Computed values

Within r2SCAN, a monoclinic Mg8Ir2Au(201) slab [C2/m, no. 12] (outermost layer Mg, subsurface Mg and Mg) is found to have a scalar surface stress ½ Tr f (positive if tensile) of 1.3 N/m. Within r²SCAN+rVV10, a triclinic C7H7NO5U(001) slab [P-1, no. 2] (outermost layer 2 H, subsurface H) is found to have a scalar surface stress ½ Tr f (positive if tensile) of -0.1 N/m. a monoclinic AuCrTe4(001) slab [P2/m, no. 10] (outermost layer a half-occupied layer of Te, subsurface a half-occupied layer of Au, a half-occupied layer of Te and Te) was studied in r²SCAN+rVV10, where its scalar surface stress ½ Tr f (positive if tensile) equals 0.3 N/m. Within r²SCAN+rVV10, the (110) surface of Ge4TeSe3 [Pmn21] (ending in half a plane of Te over Ge) is found to have a scalar surface stress ½ Tr f (positive if tensile) of 0.3 N/m.